DFT results

Formula; Symmetry; System; Functional; Result
Mg3CdO4; Pm-3m; -; revPBE; ΔE_f -2.21 eV atom⁻¹
Bi2O2Se; I4/mmm; [001] axis strained by -4.5%, remaining dimensions unchanged; DFT-PBEsol; "nearest-neighbor distance averaged over all atoms 2.479 angstrom; minimum first-shell coordination distance d_min of O 2.298 angstrom; maximum distance from O to its first-shell neighbors 2.298 angstrom"